Ti4O5 [I4/m] / SG4 / density of states within about 0.4 eV of the Fermi energy: 0.490 states/eV per atom
Cr3As [Pm-3n], neutral arsenic vacancy defect (VAs), 32-atom cell / r2SCAN / density of states within about 0.4 eV of the Fermi energy: 0.813 states/eV per atom
GeSi3C3Sn [P3m1], neutral tin vacancy defect (VSn) (site 1 of 2), 48-atom cell / r2SCAN / density of states within about 0.4 eV of the Fermi energy: 0.138 states/eV per atom
Y6BiP2Te3 [P-1] / HSE06 / density of states within about 0.4 eV of the Fermi energy: 0.276 states/eV per atom